When Zr$_6$CuBi$_2$ (No. 189) is calculated with DFT-r2SCAN, the calculated bandgap energy is 0.00 eV. When RbPaOBr$_4$ (No. 12) is calculated with r²SCAN+rVV10, the calculated direct band gap is 2.60 eV and the calculated band-gap energy (incl. SOC) is 2.27 eV. We ran DFT-r2SCAN on ScMn6Sn6 (P6/mmm) and found that its G is 49.6 GPa, its Young's modulus is 119 GPa, its lateral contraction ratio ν is 0.20, its mass per unit volume is 7.41 g/cm³, its K is 63.8 GPa and its universal elastic anisotropy (A$_U$) is 0.10. When Fe$_2$Pd$_5$Pt$_2$ (No. 12) is calculated with DFT-r2SCAN, the elastic constant C$_{11}$ is 276 GPa, the elastic constant C$_{12}$ is 191 GPa, the elastic constant C$_{13}$ is 130 GPa, the elastic constant C$_{22}$ is 254 GPa, the elastic constant C$_{23}$ is 168 GPa and the elastic constant C$_{33}$ is 288 GPa. When La$_2$GaTe (No. 63) is calculated with r²SCAN+rVV10, the d ln μ/d ln V of the magnetic moment μ is -1.45 and the K is 56.6 GPa. We ran r²SCAN + SOC on CaGe$_5$Br$_{12}$ (No. 12) and found that its valence-band spin splitting Δ$_v$ is 0.00 meV, its valence-band spin-splitting strength α$_v$ is 0.00 eV Å, its conduction-electron spin splitting is 0.00 meV and its spin-splitting parameter α of the conduction band is 0.00 eV Å. We ran r²SCAN+rVV10 on Gd$_5$CoSb$_2$ (No. 62) and found that its Co magnetic moment is -1.31 μ_B and its Sb magnetic moment is -0.09 μ_B. When MnPd$_3$O$_6$ (No. 65) is calculated with r²SCAN+U, the conduction-band effective mass along b is 0.89 mₑ, the a-axis electron effective mass is 1.5 mₑ and the m$_e$*[001] is 1.7 mₑ.